Within rev-vdW-DF2, the band of the rock of CH3 bonded to Si (mixed with the antisymmetric Si-C stretch of CH3 bonded to Si; the 2nd highest in wavenumber of 3 such; 2 modes per cell) at the reacting site before the step O-SiMe3* + MgCp2 → O-Mg(C5H5)* + Si(C5H5)Me3 (earlier: SiMe3(NMe2) binds at O-H and loses NMe2 as HNMe2) on SiO2(101) (α-cristobalite, 4.9 single silanols/nm²) (1.6 nm² cell) (remark: such values missed their lab check in r2SCAN+rVV10) is found to have an intensity-weighted harmonic frequency ΣI_iω_i/ΣI_i of 748 1/cm.